DFT results

We ran r²SCAN with semicore states on an O atom (bonded to 3 Ga at 1.85 to 1.93 Å) in amorphous InGaZnO4 with a low mass density of 4.75 g cm⁻³ (non-defective cell, melt-quench realization 2) (remark: such values missed their lab check; a learned potential made the glass) and found that its quadrupole coupling C_Q of ¹⁷O is 5.21 MHz.
When an O atom (bonded to 4 In; 3.05 Å from the defect) at an O vacancy holding two H (charge +2; as one H on metal and a hydroxyl; the missing O was bonded to 4 In and 1 Zn; nearest metals Zn at 2.0 Å, In at 2.3 Å, In at 2.6 Å, In at 2.7 Å and In at 2.8 Å) in amorphous In-Zn oxide (In:Zn = 5:1) is calculated with HSE06 on r²SCAN geometries (remark: such values missed their lab check; a learned potential made the glass), the quadrupole coupling C_Q of ¹⁷O is -1.42 MHz.
We ran LAK on r²SCAN geometries on an O atom (bonded to 1 Ga and 3 Zn; 3.69 Å from the defect) at an O vacancy holding one H (charge -1; as H on metal; the missing O was bonded to 2 Ga and 1 Zn; nearest metals Ga at 1.8 Å, Zn at 2.0 Å, Ga at 2.4 Å, Zn at 2.5 Å and Zn at 3.1 Å) in amorphous oxide with a metal composition of In:Ga:Zn = 1:3:6 (remark: such values missed their lab check; a learned potential made the glass; it may ionize in a larger cell; metals trap two of the electrons, and in HSE06 such forms are almost never as stable as charge +1) and found that its quadrupole coupling C_Q of ¹⁷O is 2.32 MHz.
When an O atom (bonded to 3 In and 1 Ga at 1.84 to 2.40 Å) in amorphous oxide with a metal composition of In:Ga:Zn = 2:2:1 (non-defective cell, melt-quench realization 3) is calculated with r²SCAN (remark: such values missed their lab check; a learned potential made the glass), the quadrupole coupling C_Q of ¹⁷O is 1.01 MHz and the field-gradient asymmetry η is 0.66.
When an O atom (bonded to 2 In and 2 Zn at 1.97 to 2.17 Å) in amorphous indium zinc oxide with an atomic In:Zn ratio of 1:3 (non-defective cell, melt-quench realization 1) is calculated with LAK on r²SCAN geometries (remark: such values missed their lab check; a learned potential made the glass), the quadrupole coupling C_Q of ¹⁷O is -1.25 MHz.
When an O atom (bonded to 3 Ga at 1.85 to 1.91 Å) (the higher in coupling of 2 such) in amorphous form of Ga2O3 (non-defective cell, melt-quench realization 1) is calculated with r²SCAN (remark: such values missed their lab check; a learned potential made the glass), the quadrupole coupling C_Q of ¹⁷O is 5.77 MHz and the field-gradient asymmetry η is 0.08.
When an O atom (bonded to 3 In; to 4 In without the defect; 1.65 Å from the defect) at interstitial H (charge -1; as a hydroxyl; nearest metals In at 2.3 Å, In at 2.6 Å, In at 2.7 Å, In at 2.8 Å and In at 3.0 Å) in amorphous form of In2O3 is calculated with LAK on r²SCAN geometries (remark: such values missed their lab check; a learned potential made the glass; it may ionize in a larger cell; metals trap two of the electrons, and in HSE06 such forms are almost never as stable as charge +1; includes a lasting rearrangement of the glass), the quadrupole coupling C_Q of ¹⁷O is 2.26 MHz.
We ran LAK on r²SCAN geometries on an O atom (bonded to 2 In and 1 Ga; 2.87 Å from the defect) at interstitial H (charge -1; as a hydroxyl; nearest metals Ga at 2.6 Å, In at 2.7 Å, In at 2.8 Å, In at 2.9 Å and Zn at 2.9 Å) in amorphous oxide with a metal composition of In:Ga:Zn = 1:4:1 (remark: such values missed their lab check; a learned potential made the glass; metals trap two of the electrons, and in HSE06 such forms are almost never as stable as charge +1; includes a lasting rearrangement of the glass) and found that its quadrupole coupling C_Q of ¹⁷O is 4.44 MHz.
We ran r²SCAN on an O atom (bonded to 2 In, 1 Ga and 1 Zn; 3.11 Å from the defect) at an O vacancy holding one H (charge -1; as H on metal; the missing O was bonded to 2 In and 2 Zn; nearest metals Zn at 2.0 Å, In at 2.3 Å, In at 2.4 Å, Ga at 2.5 Å and Zn at 2.6 Å) in amorphous In-Ga-Zn oxide (In:Ga:Zn = 3:1:1) (remark: such values missed their lab check; a learned potential made the glass; it may ionize in a larger cell; metals trap two of the electrons, and in HSE06 such forms are almost never as stable as charge +1) and found that its quadrupole coupling C_Q of ¹⁷O is 2.92 MHz and its field-gradient asymmetry η is 0.36.
When an O atom (bonded to 2 Ga and 1 Zn; 2.88 Å from the defect) at an O vacancy holding one H (charge +1; as H on metal; the missing O was bonded to 1 In, 1 Ga and 1 Zn; nearest metals Ga at 1.7 Å, Zn at 1.9 Å, In at 2.9 Å, Zn at 3.5 Å and Ga at 3.5 Å) in amorphous In-Ga-Zn oxide (In:Ga:Zn = 1:2:1) is calculated with LAK on r²SCAN geometries (remark: such values missed their lab check; a learned potential made the glass; includes a lasting rearrangement of the glass), the quadrupole coupling C_Q of ¹⁷O is 4.45 MHz.
When an O atom (bonded to 4 In; 2.29 Å from the defect) at interstitial H (charge +1; as a hydroxyl; nearest metals In at 2.5 Å, In at 2.6 Å, In at 2.6 Å, In at 2.9 Å and In at 3.1 Å) in amorphous oxide with a metal composition of In:Ga:Zn = 10:1:1 is calculated with LAK on r²SCAN geometries (remark: such values missed their lab check; a learned potential made the glass; the sign means little, as η is near 1), the quadrupole coupling C_Q of ¹⁷O is 1.70 MHz.
We ran LAK on r²SCAN geometries on an O atom (bonded to 3 In and 1 Zn; 3.53 Å from the defect) at an O vacancy (charge 0; the missing O was bonded to 4 In; nearest metals In at 1.7 Å, In at 2.2 Å, In at 2.3 Å, In at 2.6 Å and Zn at 3.1 Å) in amorphous In-Zn oxide (In:Zn = 1:1) (remark: such values missed their lab check; a learned potential made the glass; includes a lasting rearrangement of the glass) and found that its quadrupole coupling C_Q of ¹⁷O is -2.08 MHz.
When an O atom (bonded to 2 In and 1 Ga; 2.95 Å from the defect) at an O vacancy holding one H (charge +1; as H on metal; the missing O was bonded to 3 In and 1 Ga; nearest metals In at 2.1 Å, In at 2.4 Å, In at 2.5 Å, Ga at 3.2 Å and Ga at 3.4 Å) in amorphous indium gallium oxide with an atomic In:Ga ratio of 3:1 is calculated with r²SCAN (remark: such values missed their lab check; a learned potential made the glass; includes a lasting rearrangement of the glass), the quadrupole coupling C_Q of ¹⁷O is 5.00 MHz and the field-gradient asymmetry η is 0.54.
When an O atom (bonded to 2 In and 1 Ga; 3.23 Å from the defect) at an O vacancy holding two H (charge 0; as two H on metals; the missing O was bonded to 4 In; nearest metals In at 2.1 Å, In at 2.2 Å, In at 2.6 Å, In at 2.6 Å and In at 3.3 Å) in amorphous In-Ga-Zn oxide (In:Ga:Zn = 4:2:3) is calculated with HSE06 on r²SCAN geometries (remark: such values missed their lab check; a learned potential made the glass), the quadrupole coupling C_Q of ¹⁷O is 5.61 MHz.
When an O atom (bonded to 2 Ga and 1 Zn; 2.68 Å from the defect) at an O vacancy (charge +2; the missing O was bonded to 3 Ga; nearest metals Ga at 2.4 Å, Ga at 2.5 Å, Ga at 2.6 Å, Ga at 2.8 Å and Zn at 3.0 Å) in amorphous gallium zinc oxide with an atomic Ga:Zn ratio of 2:1 is calculated with r²SCAN (remark: such values missed their lab check; a learned potential made the glass; includes a lasting rearrangement of the glass), the quadrupole coupling C_Q of ¹⁷O is 5.60 MHz and the field-gradient asymmetry η is 0.71.
When an O atom (bonded to 2 Ga and 2 Zn at 1.89 to 2.12 Å) in amorphous oxide with a metal composition of In:Ga:Zn = 1:3:2 (non-defective cell, melt-quench realization 3) is calculated with HSE06 on r²SCAN geometries (remark: such values missed their lab check; a learned potential made the glass), the quadrupole coupling C_Q of ¹⁷O is -3.83 MHz.
We ran HSE06 on r²SCAN geometries on an O atom (bonded to 3 In and 1 Ga; 3.85 Å from the defect) at interstitial H (charge -1; as H on metal; nearest metals In at 1.8 Å, In at 2.2 Å, In at 2.5 Å, In at 3.0 Å and In at 3.2 Å) in amorphous indium gallium oxide with an atomic In:Ga ratio of 2:1 (remark: such values missed their lab check; a learned potential made the glass; usually not the lowest form at this charge; includes a lasting rearrangement of the glass) and found that its quadrupole coupling C_Q of ¹⁷O is -1.20 MHz.
We ran r²SCAN with semicore states on an O atom (bonded to 3 In at 2.07 to 2.20 Å) in amorphous In-Ga-Zn oxide (In:Ga:Zn = 2:1:1) (defect-free, quenched sample 5) (remark: such values missed their lab check; a learned potential made the glass) and found that its quadrupole coupling C_Q of ¹⁷O is 4.12 MHz.
When an O atom (bonded to 3 In and 1 Zn; 2.73 Å from the defect) at interstitial H (charge -1; as H on metal; nearest metals In at 1.9 Å, In at 2.0 Å, Zn at 3.1 Å, Zn at 3.2 Å and In at 3.3 Å) in amorphous oxide with a metal composition of In:Ga:Zn = 2:1:2 is calculated with HSE06 on r²SCAN geometries (remark: such values missed their lab check; a learned potential made the glass; the structure isn't a minimum in HSE06; usually not the lowest form at this charge), the quadrupole coupling C_Q of ¹⁷O is 3.58 MHz.
We ran HSE06 on r²SCAN geometries on an O atom (bonded to 1 In, 1 Ga and 2 Zn; 2.65 Å from the defect) at an O vacancy holding one H (charge -1; as H on metal; the missing O was bonded to 1 In, 2 Ga and 1 Zn; nearest metals Ga at 1.3 Å, In at 1.7 Å, Zn at 2.7 Å, Ga at 3.1 Å and Zn at 3.3 Å) in amorphous oxide with a metal composition of In:Ga:Zn = 2:1:3 (remark: such values missed their lab check; a learned potential made the glass; metals trap two of the electrons, and in HSE06 such forms are almost never as stable as charge +1; the sign means little, as η is near 1) and found that its quadrupole coupling C_Q of ¹⁷O is -3.30 MHz.
We ran LAK on r²SCAN geometries on an O atom (neighbours Zn at 1.98 Å (which has 4 O), Ga at 2.01 Å (5 O), In at 2.14 Å (5 O), In at 2.37 Å (4 O); 2.31 Å from the defect) at an O vacancy holding one H (charge -1; as H on metal; the missing O was bonded to 2 In and 2 Zn; nearest metals In at 1.3 Å, In at 1.7 Å, In at 2.8 Å, Zn at 3.8 Å and Ga at 3.8 Å) in amorphous oxide with a metal composition of In:Ga:Zn = 3:1:2 (remark: such values missed their lab check; a learned potential made the glass; metals trap two of the electrons, and in HSE06 such forms are almost never as stable as charge +1) and found that its quadrupole coupling C_Q of ¹⁷O is -2.07 MHz and its field-gradient asymmetry η is 0.53.